First-principles data

We ran r2SCAN meta-GGA on grain boundary diffusion of Al along the Σ7 (321)[1̄11] symmetric tilt boundary in fcc Rh (remark: this method missed its lab check) and found that its segregation energy from the energetically most favorable site in bulk rhodium (negative if exothermic) is -0.12 eV.
We ran B3LYP-D4/C-PCM with 12 explicit outer waters on TeO₃²⁻ (aq) (trigonal pyramid, spin singlet) and found that its ⟨r(Te–O_oxo)⟩ is 1.904 angstrom, its mean number of solute–H···OH₂ hydrogen bonds to the outer waters is 0.0 and its avg. no. of H-bonds accepted from outer H₂O is 8.5.
We ran r2SCAN meta-GGA on a Hfᵢ center in bromellite (BeO) (lowest-energy state along the hop path) (remark: a rival form or path lies close; not checked against measurements) and found that its V_rel (q = +2, EF = VBM) is 24.9 Å3 and its relaxation volume of the defect with charge +2, electron chemical potential at the CBM is 40.7 Å3.
We ran rev-vdW-DF2 on the band of the scissor of CH2 bonded to C and N (mixed with the antisymmetric deformation of CH3 bonded to C; 2 modes per cell) at the reacting site before the step O-SiH2(NEt2)* + H2O → O-SiH2(OH)* + HNEt2 (earlier: SiH2(NEt2)2 binds at O-H and loses NEt2 as HNEt2) on a-InGaZnO₄ terminated by OH at an areal density of 6.9 nm⁻² (simulation cell of 1.2 nm²) (remark: not checked against measurements; one small patch, and a learned potential made the glass) and found that its IR band intensity per simulation cell (electric field along the surface normal) is 6.8 km/mol.
We ran DFT (PBEsol) on an α-In2Se3-type monolayer of Ga2SeTe2 (Se-Ga-Te-Ga-Te from the bottom) (relaxed from a polar start, fourfold metal below and sixfold above) (remark: not checked against measurements; rough, as the gap is nearly or fully closed; another form is lower than the polar one) and found that its thickness from atomic positions (z_max − z_min) is 6.82 angstrom, its central-anion displacement above the metal mid-height is 0.413 angstrom, its 2D polarization Pz (+z upward, normal to the layers) is -4.35 pC/m and its electrostatic potential jump across the slab, top minus bottom vacuum is -0.492 V.
We ran r²SCAN ΔSCF on r²SCAN+rVV10 geometries on a Br atom (bonded to Si, and to Hf of the surface; one of 2 alike) of intact adsorbed SiBr4 on monoclinic HfO₂(1̄11) hydroxylated to 2.3 bridged and 2.3 terminal OH groups/nm² (areal coverage of 0.76 per square nanometer) (remark: not checked against measurements; partly dissociated, with a bond stretched by over 18%; at best metastable, as a reacted form is lower) and found that its Br 3d5/2 XPS chemical shift referenced to the Br atom bonded to Si in the free SiBr₄ molecule is -2.45 eV, its Br 3d5/2 binding-energy shift excluding final-state relaxation, relative to Br bound to Si in gaseous SiBr₄ is -1.01 eV and its final-state component ΔE_final of the Br 3d5/2 shift from Br bonded to Si in SiBr₄ gas is -1.44 eV.
We ran RPBE on rescaled r²SCAN geometries on a freestanding 0.98-nm-diameter nanowire oriented along the [001] direction of Ta₂Si (tantalum silicide) in I4/mcm, tetragonal (24 atoms per unit cell, composition Ta₁₆Si₈) (remark: partly reconstructed from the ideal cut; functionals differ widely on its moments) and found that its maximum atomic magnetic moment is 0.26 μ_B, its lowest signed atom-resolved magnetic moment (positive along the largest moment) is -0.01 μ_B and its net magnetic moment per 24-atom cell (sum of atomic moments) is 1.11 μ_B.
When an O atom (bonded to 2 In and 1 Zn; to 2 In, 1 Ga and 1 Zn without the defect; 2.26 Å from the defect) at an O vacancy (charge +2; the missing O was bonded to 3 In; nearest metals In at 2.3 Å, In at 2.4 Å, In at 2.5 Å, Zn at 3.2 Å and In at 3.4 Å) in amorphous indium gallium zinc oxide with an atomic ratio of In:Ga:Zn = 2:1:2 is calculated with r2SCAN meta-GGA (remark: not checked against measurements; a learned potential made the glass; includes a lasting rearrangement of the glass; without the cell's charged background, about 0.2 eV higher per unit of positive charge; with the core hole its sign may differ), the initial-state ΔBE(O 1s) vs. the O mean in the defect-free film is 0.09 eV and the initial-state O 1s core-level binding energy shift relative to the same atom in the defect-free structure is 0.32 eV.